DFT results

the β-tin-type InSb(100) surface (11.6 Å thick) was studied in DFT (PBEsol), where its γ_surf equals 0.36 J/m2.

the ordered Zr₀.₅Ti₀.₅N(010) surface (Pmmn, No. 59) (8.8 Å thick) was studied in LDA (VWN) (remark: doubtful: it includes the strain energy of another functional's geometry), where its γ_surf equals 1.71 J/m2.

A (010)-oriented surface of indium iodide InI (Cmcm, No. 63) (6.2 Å thick) was studied in LDA (VWN) (remark: doubtful: it includes the strain energy of another functional's geometry), where its γ_surf equals 0.17 J/m2.

The (100) surface of AlMo (Cmmm) (9.9 Å film) was studied in DFT (PBEsol) (remark: doubtful: it includes the strain energy of another functional's geometry), where its γ_surf equals 2.44 J/m2.